Calculated properties

Formula  System  Method  Remark  Molecular adsorption energy (negative if bound) [eV]
a-HfO₂ with a surface OH coverage of 6.7 per nm²  (cyclopentadienyl)tris(dimethylamido)hafnium adsorbed on a full inhibitor layer of trimethoxy(phenyl)silane (bound by SiPh(OMe)3 + H* → SiC8H11O2* + CH4O; 2.5 per nm²), in-plane cell area 1.19 nm²  ωB97M-V//r²SCAN+rVV10  not checked against measurements; one patch of a glass that a learned potential made  -0.91
NH₂/NH₃-terminated AlN(0001) (75%/25% of top-layer Al sites) after N-H* + MoO₂Br₂ → N-MoO₂Br* + HBr  H2 adsorbed, in-plane cell area 1.00 nm²  HSE06-D3(BJ)//r²SCAN+rVV10  not checked against measurements; the polar slab has an unscreened field; the precursor's own reaction is doubtful  -0.10
methylated amorphous SiO₂ with 2.8 × 10¹⁴ Si-CH₃/cm² and 1.4 × 10¹⁴ OH/cm² (SiOCH model)  bis(1-dimethylamino-2-propoxo)nickel adsorbed on a full inhibitor layer of (dimethylamino)trimethylsilane (bound by SiMe3(NMe2) + H* → SiC3H9* + C2H7N; 0.7 per nm²), in-plane cell area 1.45 nm²  rev-vdW-DF2//r²SCAN+rVV10  not checked against measurements; one patch of a glass that a learned potential made; the slab may have a lower form  -0.79
Cu(111) (clean surface)  (2,4-dimethylpentadienyl)(ethylcyclopentadienyl)ruthenium adsorbed on a full inhibitor layer of acetic acid (bound by AcOH → C2H3O2* + ½ H2; 6.7 per nm²), in-plane cell area 1.48 nm²  optB88-vdW//r²SCAN+rVV10  not checked against measurements  -0.58